{"compound": "bare Pt(111) slab", "system": "MoCl5 adsorbed on a full inhibitor layer of aniline (bound by aniline → aniline*; 1.8 per nm²), less one molecule per cell,, supercell area 1.67 nm², p_gas = 10 Pa", "method": "transition-state theory on r2SCAN+rVV10", "remark": "not checked against measurements; with estimated vibrations", "base-10 logarithm of the equilibrium fractional coverage of the intact adsorbate at 400 °C, without reactions": 0.0}
{"compound": "amorphous Al2O3 with 7.2 OH per nm²", "system": "MoCl5 adsorbed on a full inhibitor layer of hexanethiol (bound by HexSH + OH* → C6H13S* + H2O; 4.5 per nm²), 1.11 nm² cell", "method": "transition-state theory on optB88-vdW//r2SCAN+rVV10", "remark": "not checked against measurements; one patch of a glass that a learned potential made; the adsorbed precursor has a lower state, perhaps behind a barrier; the slab has a lower form; with estimated vibrations", "log10[k_des,mol (s⁻¹)] at 250 °C": 11.0, "log10[k_des,mol (s⁻¹)] at 400 °C": 12.3, "log10[k_des,mol (s⁻¹)] at 550 °C": 13.0}
{"compound": "amorphous In-Zn oxide (In:Zn = 1:3)", "system": "O atom (neighbours Zn at 1.94 Å (which has 4 O), Zn at 2.00 Å (4 O), In at 2.12 Å (6 O), In at 2.15 Å (6 O)), defect-free, quenched sample 4, 1 eV broadening, energy scale calibrated to ZnO's measured peak", "method": "r2SCAN with half a core hole", "remark": "not checked against measurements; a learned potential made the glass", "absolute height of the 1st of 2 peaks in the oxygen K-edge absorption spectrum [Mb]": 1.13, "absolute height of the 2nd of 2 peaks in the oxygen K-edge absorption spectrum [Mb]": 1.12}
{"compound": "reaction SiCl* → Cl* + Si* on Ru/Si-terminated CsCl-type RuSi(110)", "method": "rev-vdW-DF2", "remark": "not checked against measurements", "ΔrE for separately adsorbed species [eV]": 0.71}
{"compound": "fluorinated rutile SnO2(110), with 4.7 terminal F and 4.7 bridging F per nm²", "system": "etch step *SnF + HF(g) → *SnF-F + H (on 1 O) (HF splitting its H-F bond), in-plane cell area of 1.29 nm²", "method": "HSE06-D3(BJ)//r2SCAN+rVV10", "remark": "not checked against measurements; sensitive to the slab's thickness", "adsorption energy ΔE_ads of the unreacted species (more negative = more strongly bound) [eV]": -0.38, "reaction energy ΔEr (product relative to isolated reactants) [eV]": 1.29}
{"compound": "amorphous In-Ga-O with In:Ga = 2:1", "system": "O atom (of a hydroxyl; neighbours Ga at 1.83 Å (which has 4 O), In at 2.16 Å (6 O); H at 0.979 Å; 0.98 Å from the defect) at interstitial H (charge -1; as a hydroxyl; nearest metals Ga at 2.3 Å, In at 2.6 Å, Ga at 2.7 Å, In at 3.0 Å and Ga at 3.5 Å)", "method": "DFT-r2SCAN", "remark": "such values missed their lab check; a learned potential made the glass; it may ionize in a larger cell; metals trap two of the electrons, and in HSE06 such forms are almost never as stable as charge +1; includes a lasting rearrangement of the glass; the sign means little, as η is near 1", "¹⁷O C_Q [MHz]": 5.90, "EFG asymmetry parameter η": 0.96}
{"compound": "wurtzite aluminum nitride", "space_group": "P63mc", "system": "(H_{i}–V_{N}) defect complex, charge 0, Cs symmetry, local vibrational mode: the 2nd highest of 3, a bend or wag of H across its bonds to Al and Al", "method": "DFT-r2SCAN", "ω_harm [cm^-1]": 1150}
{"compound": "Sc-doped zinc-blende AlN (33.3% of cations replaced)", "system": "zero stress, one Al32Sc16N48 special quasirandom structure (SQS)", "method": "r2SCAN+rVV10", "mean Bader charge on Al atoms [e]": 2.48, "mean Bader charge on Sc atoms [e]": 1.86, "mean Bader charge on N atoms [e]": -2.28}